DFT results

Crystal  Symmetry  System  Theory  Closest H-C contact [Å]  Separation of the hydrogen atom from the closest ideal H-neighboring carbon lattice site [Å]  Site-to-site distance d for the H jump [Å]
WC  P-6m2  H migration by the interstitial mechanism, at the highest saddle for diffusion along [001], H next to 1 C  r²SCAN  1.19  1.16  2.84